Calculated properties

Compound, Space group, System, Method, Average outward relaxation of the first-neighbor shell around the defect [Å], Maximum displacement of a host atom from its unrelaxed position [Å]
open-framework Si (Si24), -, "neutral vacancy (site 2 of 3), supercell of 60 atoms", DFT-PBEsol, -0.360, 0.506
Li₅Bi, R32, "neutral lithium vacancy (next to 3 Bi and 9 Li), supercell of 24 atoms", DFT-PBE, -0.035, 0.091
HfTi₂GeO₈, Cmm2, "neutral oxygen vacancy (site 1 of 4), supercell of 24 atoms", DFT-PBEsol, 0.087, 0.352
demicheleite-(I) (BiSI), -, "neutral iodine-on-bismuth antisite defect, supercell of 24 atoms", r²SCAN+D3(BJ), 0.120, 0.473
InAlN₂, P3m1, "neutral aluminum vacancy, 36-atom supercell, +1.6% in-plane biaxial strain, (0001)-oriented in the ordered crystal's frame", DFT-PBEsol, 0.412, 0.448
HfZr₂TiN₄, Pmm2, "neutral nitrogen vacancy (site 1 of 4), supercell of 32 atoms", DFT-r2SCAN, 0.056, 0.078
cubic SrTiO₃, -, "neutral strontium vacancy, supercell of 40 atoms", DFT-PBE, 0.075, 0.075
InGa3Al4N8, Pm, "neutral Al vacancy (site 1 of 4), 32-atom cell", DFT-PBEsol, 0.237, 0.310
Al₂SeS, R3m, "neutral aluminum-on-sulfur antisite defect, supercell of 28 atoms", PBE+D3(BJ), 0.406, 0.541
TaMoSSe3, P3m1, "neutral Se-on-S antisite, 24-atom cell", PBE+D3(BJ), 0.063, 0.068
Si6C5Ge, Pmm2, "neutral Ge-on-C antisite (site 3 of 3), 48-atom cell", DFT-r2SCAN, 0.283, 0.290
perovskite-type RbNbO3, Amm2, "neutral Nb vacancy, 30-atom cell", DFT-r2SCAN, -0.227, 1.693
rutile-type NiF₂, -, "neutral fluorine vacancy, supercell of 24 atoms", DFT-PBEsol, -0.027, 0.065
Sc₂PBr₃, P4/mmm, "neutral scandium vacancy, supercell of 24 atoms", DFT-PBE, 0.069, 0.143
Cu₂InScO₄, P-3m1, "neutral scandium vacancy, supercell of 32 atoms", DFT-PBEsol, 0.222, 0.233
ZrTiNbN₃, Imm2, "neutral nitrogen vacancy (site 1 of 3), supercell of 30 atoms", DFT-r2SCAN, 0.034, 0.062